Within DFT (PBE), YScBN₃ in P3m1, No. 156 is found to have a lowest zone-center optical phonon frequency (negative if imaginary) of -516.6 cm-1. MgCo6Sn6 in P6/mmm was studied in PET-OMat-S (machine-learned potential), where its lowest zone-center optical phonon frequency (negative if imaginary) equals -27.84 cm-1. Pb₃ZrTi₂Se₉ in P3̄m1, No. 164 was studied in MACE-MPA-0 (machine-learned potential), where its lowest zone-center optical phonon frequency (negative if imaginary) equals -87.03 cm-1. AuIn in P4/mmm, No. 123 (uniaxial ε_[001] = +3%, ε⊥ = 0) was studied in revPBE+D3(BJ), where its lowest zone-center optical phonon frequency (negative if imaginary) equals 67.98 cm-1. Within DFT (PBE), rutile germania in P4₂/mnm, No. 136 (+1.5% biaxial strain in (001), no Poisson relaxation) is found to have a lowest zone-center optical phonon frequency (negative if imaginary) of 160.2 cm-1. In2AlAsSb2 in P3m1 (+1% biaxial strain in the (0001) plane) was studied in DFT (LDA), where its lowest zone-center optical phonon frequency (negative if imaginary) equals 36.10 cm-1. Within DFT (PBEsol), W₂MoN₃ in P6̄m2, No. 187 (under biaxial strain of +2% in the (0001) plane) is found to have a lowest zone-center optical phonon frequency (negative if imaginary) of 78.19 cm-1. Co2PtNi in R3m was studied in EAM (force field), where its lowest zone-center optical phonon frequency (negative if imaginary) equals 66.14 cm-1.